orthorhombic MnLiP (space group No. 70), transition: Néel by r2SCAN+rVV10 fit to orders -> mean-field Néel temperature by the fit to orders 1405 K, Curie-Weiss temperature by the fit to orders -2646 K
monoclinic La₃SbTe₃ (space group No. 9) by r2SCAN+rVV10 -> energy of formation -1.8 eV/atom
rhombohedral Mn₃Mg₂O₈ (space group No. 166) by r2SCAN+U -> largest atomic moment 2.64 μB, magnetisation 0.79 T, lead of parallel spins over the best other order 1 meV per magnetic atom
TlBiO3 (space group R-3) by r2SCAN -> density 7.94 g/cm³, energy above competing phases 138 meV/atom, cohesive energy 3.47 eV/atom
tetragonal TlGd₂CaN (space group No. 123) by r2SCAN -> largest atomic moment 6.98 μB, magnetisation 0.00 T, size of the spin polarisation at Fermi level 12 %, lead of parallel spins over the best other order -2.8 meV per magnetic atom
monoclinic CeNa₂O₃ (space group No. 12) by r2SCAN -> energy of formation -2.7 eV/atom
monoclinic ZnBa₂O₂Br₂ (space group No. 12) by r2SCAN -> volume 25 Å³/atom
trigonal ordered Ge₀.₅Si₀.₅HCl₃ (space group No. 143) by QSGW with the vertex -> band gap by QSGW with the vertex 8.72 eV, least direct gap by QSGW with the vertex 8.72 eV